DFT results

* delta-tungsten mononitride (11-20), slab thickness = 7.2 Å: MACE-MPA-0 (machine-learned potential) surface formation energy 2.19 J m⁻²
* AlB3P2Sb2 (space group Cmm2, no. 35), Si substituting for B (next to 2 P and 2 Sb), 1/12 substitution: PBEsol average DOS within approximately ±0.4 eV of the Fermi level 0.130 states/eV per atom
* NaZnAs (space group P4/nmm), neutral As vacancy, 24-atom cell, from the pure elements: r2SCAN (remark: doubtful) ΔEf 2.75 eV
* Co2LaAs2 (101) (space group I4/mmm, no. 139), slab thickness = 3.8 Å: rSCAN (remark: doubtful: it includes the strain energy of another functional's geometry) surface formation energy 1.08 J m⁻²
* AlGa3N3As (space group P3m1, no. 156), neutral Ga-on-As antisite, supercell of 32 atoms: WC average DOS within approximately ±0.4 eV of the Fermi level 0.111 states/eV per atom
* CSi3 (space group P3m1, no. 156), neutral vacant C site, 36-atom cell, C-rich growth conditions: LAK (remark: doubtful: it includes the strain energy of another functional's geometry) ΔEf -1.62 eV
* pyrite-type rhodium diselenide: PBE lattice parameter a 6.096 angstrom; vs measured: a = 6.002 Å (pyrite, 66.7 at.% Se, X-ray powder diffraction)
* Ir2P (space group Fm-3m), (111) surface, 12.9 Å film: LDA workfunction 4.66 eV
* zirconium diphosphide (010) (space group Pnma, no. 62), slab thickness = 5.2 Å: RPBE (remark: doubtful: so small a gap may close between the k-points) calculated band-gap energy 0.02 eV
* TaSnS2Se2 (space group Pm), sheet, 1 layer: r²SCAN+D3(BJ) cleavage energy 0.32 J m⁻²
* 2-MnP4 (space group P-1), (010) surface, 21.7 Å film: PBE (remark: doubtful) mean NN distance 2.209 angstrom, extent of the slab's atomic coordinates along the surface normal 19.93 angstrom, shortest interatomic contact 2.134 angstrom
* In5CuSe8 (space group F-43m, no. 216), neutral vacant In site (4-fold site), vs. pure elements, 28 atoms/cell: PBEsol ΔEf 2.85 eV
* TiAg (space group P4/nmm): r2SCAN average DOS within approximately ±0.2 eV of the Fermi level 0.368 states/eV per atom
* GeSb2Se2Te2 (space group R3m): LDA hole eff. mass (directional harmonic avg.) 0.163 mₑ
* Hf3ZrC2N2 (space group Pmm2), neutral Hf vacancy (site 3 of 3), 32-atom cell, from the pure elements: r2SCAN ΔEf 4.59 eV
* CdSiCTe (space group P3m1), (11-20) surface, 5.8 Å film: PBEsol surface formation energy 0.44 J m⁻²
* wurtzite MgTe (space group P63mc): HSEsol calculated maximum gap around the Fermi energy 3.217 eV, calculated E_LUMO − E_HOMO 3.217 eV; vs measured: band gap 3.49 eV (β, wurtzite, direct)
* SnSiO4 (space group Pmn21, no. 31): HSE06@PBE calculated band-gap energy 3.54 eV
* ZnTe (space group F-43m), Ag substituting for Zn, 1 in 16: PBEsol lattice parameter a 6.063 angstrom, average of the 4 shortest interatomic distances from the doping site 2.694 angstrom, change in average atomic volume 0.280 %
* B2 AlIr, neutral vacant Al site, supercell of 64 atoms: PBEsol (remark: doubtful) average DOS within approximately ±0.4 eV of the Fermi level 0.154 states/eV per atom
* Cs2FI (space group R-3m, no. 166): PBE volume per atom 41.9 Å³/atom
* ZnTi, thin film exposing the (110) face, approximately 9 Å thick, with Pd on the outermost Zn sites: PBE workfunction 4.17 eV
* Sn3SiO8 (space group Cmmm, no. 65), neutral vacant O site (next to 3 Sn), supercell of 24 atoms: PBE avg. 1NN radial relaxation around the defect (+ outward, − inward) -0.096 angstrom, largest displacement of a host atom 0.156 angstrom
* PbCdTe2 (space group R-3m), (11-20) surface, 8.8 Å film: PBEsol calculated band-gap energy 0.48 eV